Formula  Space group  Case  Theory  Remark  Specific surface energy [J m-2]  observed
B1 ScN  -  (110) slab, 8.0 Å film  PBE  -  2.79  -
cubic Mn3Ga  Fm-3m, no. 225  (110) slab, 4.0 Å film  PET-OMat-S (machine-learned potential)  not the ground state  1.67  -
Al2NP  P3m1, no. 156  (11-20) slab, 3.5 Å film  PBEsol  -  0.49  -
β1-NiZn  -  (110) slab, 11.5 Å film  PBE  -  1.57  -
CdZnTe2  R3m, no. 160  (11-20) slab, 9.0 Å film  bond-order (force field)  -  0.62  -
CaV2O6  C2/m, no. 12  (110) slab, 3.4 Å film  CHGNet 0.3.0 (machine-learned potential)  -  0.27  -
NaInTe2  I4/mcm, no. 140  (101) slab, 8.1 Å film  PBEsol  -  0.42  -
CdSiCS  P3m1, no. 156  (11-20) slab, 6.7 Å film  AM05  doubtful: it includes the strain energy of another functional's geometry  0.58  -
Cs2YAgF6  Fm-3m, no. 225  (110) slab, 13.3 Å film  r2SCAN  -  0.32  -
TiIrSi2  Pmc2_1, no. 26  (010) slab, 9.3 Å film  PBE  -  1.54  -
ZrSiS  P4/nmm, no. 129  (100) slab, 12.4 Å film  PBE  -  1.56  -
ferroselite (FeSe2)  -  (100) slab, 11.7 Å film  PBE  doubtful: it includes the strain energy of another functional's geometry  1.72  -
VW2Si6  Immm, no. 71  (001) slab, 9.5 Å film  r2SCAN  doubtful: it includes the strain energy of another functional's geometry  2.97  -
BiSb3Se2Te4  Cm, no. 8  (010) slab, 8.4 Å film  r²SCAN+D4  doubtful: it includes the strain energy of another functional's geometry  0.36  -
SrMg2FeH8  P-3m1, no. 164  (10-10) slab, 11.7 Å film  PBE  doubtful  0.48  -
rock-salt CsCl  Fm-3m  (110) surface, 12.2 Å film  PBEsol  -  0.20  -
Mo  -  (111) slab, 6.3 Å film  PBE  doubtful: it includes the strain energy of another functional's geometry  3.13  Mo (Im-3m): mean surface energy = 1.96 J/m² (solid at melting point)
In3PAsSb  Imm2, no. 44  (100) slab, 10.9 Å film  PET-OMAD-S (machine-learned potential)  -  0.50  -
ScAlN2  Cm  (010) surface, 15.2 Å film  PBE  -  1.58  -
MoPt2-type VNi2  -  (110) slab, 6.1 Å film  PBEsol  -  2.55  -
In3AlN4  P3m1  (11-20) surface, 3.4 Å film  PBE  doubtful: it includes the strain energy of another functional's geometry  1.09  -
orthorhombic PtSi  Pnma, no. 62  (100) slab, 13.9 Å film  revPBE  doubtful: it includes the strain energy of another functional's geometry  1.26  -
RuRhCoAl3  Amm2, no. 38  (010) slab, 8.3 Å film  r2SCAN  -  2.48  -
Rb2Pd3Se4  Fddd  (010) surface, 11.1 Å film  PBEsol  -  0.77  -
Fe2PtNi9  P-3m1, no. 164  (0001) slab, 12.4 Å film  EAM (force field)  -  1.71  -
ZnTe  -  (110) slab, 10.9 Å film  PBE  -  0.25  surface energy = 0.56 J/m² ((110) face, fracture energy, fracture experiments)
orthorhombic RuB2  -  (100) slab, 7.1 Å film  PET-OMAD-S (machine-learned potential)  -  2.77  -
Ca3S2Se  P-6m2, no. 187  (11-20) slab, 10.0 Å film  PET-OMat-S (machine-learned potential)  -  0.74  -
In5P3As2  Cm  (010) surface, 8.6 Å film  PBE+D3(BJ)  doubtful: it includes the strain energy of another functional's geometry  0.74  -
Mg2Cd2HgTeSe4  C2, no. 5  (100) slab, 9.7 Å film  r2SCAN  -  0.60  -
CrCS  Pmn2_1, no. 31  (100) slab, 7.2 Å film  SevenNet-l3i5 (machine-learned potential)  -  0.74  -
Au  Fm-3m  (111) surface, 16.8 Å film  LDA (VWN)  doubtful: it includes the strain energy of another functional's geometry  1.26  Au (Fm-3m): mean surface energy = 1.39 J/m² (at the melting point)